Calculated properties

appearance of V⁺ from gas-phase VI under electron impact (co-products: I + 2 e⁻) | r2SCAN-D4//ωB97X-D3(BJ) (remark: not checked against measurements; includes a large, rough spin-orbit shift) | thermodynamic threshold (T = 0 K) 9.99 eV
gas-phase dissociative ionization e⁻ + MoCp2F → MoCpF⁺ + Cp + 2 e⁻ | B2GP-PLYP-D3(BJ)//ωB97X-D3(BJ) (remark: not checked against measurements) | thermodynamic threshold (T = 0 K) 10.25 eV
gas-phase dissociative electron attachment e⁻ + ZrF4(NHMe2) → ZrF3(NHMe2) + F⁻ | ωB97M-V//ωB97X-D3(BJ) (remark: not checked against measurements) | thermodynamic threshold (T = 0 K) 3.45 eV
gas-phase ion-pair formation e⁻ + Ru(allyl)2(CO) → Ru(allyl)(CO)⁺ + allyl⁻ + e⁻ | PBE0-D3(BJ)//ωB97X-D3(BJ) (remark: not checked against measurements) | thermodynamic threshold (T = 0 K) 9.40 eV